{"compound": "(101)-oriented alpha-cristobalite SiO2 with 4.9 Q3 Si-OH surface sites per nm²", "system": "band of the skeletal bend at Al bonded to C and three O (mixed with the rock of CH3 bonded to C; one mode per cell) at the reacting site after the step O-SiMe3* + [AlMe2(OiPr)]2 → O-Al2Me3(OiPr)2* + SiMe4 (earlier: SiMe3(NMe2) binds at O-H and loses NMe2 as HNMe2), 1.6 nm² cell", "method": "r2SCAN+rVV10", "remark": "not checked against measurements; the product may have lower forms; less sure, as it couples to atoms that were held", "out-of-plane IR intensity per cell [km/mol]": 0.0}
{"compound": "wurtzite zinc(II) oxide", "space_group": "P63mc, No. 186", "system": "As_{O}, net spin 1 μB at charge 0 and 0 μB at charge -1", "method": "DD-r2SCAN", "mass-weighted structural difference ΔQ = (Σ mi ΔR_i²)^½ between charge states 0 and -1 [amu^½ Å]": 2.39, "peak atomic displacement for the 0/-1 charge-state pair [Å]": 0.11}